Simulation summary

- RaPbO3 (space group Pm-3m): r²SCAN+rVV10 density 9.92 g/cm³, cohesive energy 4.59 eV/atom, states at Fermi level 0.108 per eV per atom
- orthorhombic NbVB₂ (space group #63): r²SCAN density 6.72 g/cm³, energy above competing phases 22 meV/atom, cohesive energy 6.73 eV/atom, states at Fermi level 0.24 per eV per atom
- MnFe2Hg (space group P4/nmm): r²SCAN density 10.15 g/cm³, energy above competing phases 93 meV/atom, cohesive energy 3.16 eV/atom, states at Fermi level 0.55 per eV per atom
- monoclinic Mn₁₀Zn₂C₅ (space group #12): r²SCAN density 6.59 g/cm³, energy above competing phases 44 meV/atom, cohesive energy 4.36 eV/atom, states at Fermi level 0.44 per eV per atom